Computed values

We ran r2SCAN on the neutral B self-interstitial (Bᵢ) in hexagonal Mg₃BN₃ (space group No. 176) (28-atom cell) and found that its net μ_spin per cell is 1 μ_B and its largest atomic spin magnetic moment is 0.302 μ_B.
When a neutral vacancy on the Nb sublattice (VNb) (site 1 of 5) in tetragonal TaNb₁₄Mo (space group No. 123) (32-atom cell, from the pure elements) is calculated with r2SCAN, the formation enthalpy is 2.98 eV.
We ran r2SCAN on Sn substituting for Nb (SnNb) in hexagonal Ba₄Nb₂O₉ (space group No. 176) (1 in 4) and found that its unit cell dimension a is 6.103 angstrom, its unit-cell parameter c is 16.63 angstrom, its average bond length at the dopant site (3 nearest neighbors) is 2.009 angstrom and its ΔV/V (per-atom volumes) is 0.953 %.
We ran PBEsol on Mn substituting for Ti (MnTi) in tetragonal Sr₂Ti₂As₂OF₂ (space group No. 139) (25% Mn) and found that its density of states within about 0.4 eV of the Fermi energy is 0.342 states/eV per atom, its spin polarization near the Fermi level is -5.74 %, its net μ_spin per cell is 3.028 μ_B and its largest atomic spin magnetic moment is 2.756 μ_B.
We ran HSE06 on tetragonal TiTa₂Ge₂(100) surface (space group No. 127) (10.1 Å film) and found that its workfunction is 4.26 eV.
We ran r2SCAN+SOC on a neutral Ti-on-Ta antisite (TiTa) in rhombohedral Ti₂TaNbC₃ (space group No. 160) (28-atom cell) and found that its density of states within about 0.4 eV of the Fermi energy is 0.529 states/eV per atom.
When orthorhombic MgHf₄TiNi₆ (space group No. 44) is calculated with r2SCAN, the average nearest-neighbor distance around Hf (CN = 8) is 2.705 angstrom.
When C substituting for S (site 3 of 3) in hexagonal Ga2S3 (space group P61) (1 in 18) is calculated with SevenNet-0 (machine-learned potential), the energy of substitution is 5.02 eV.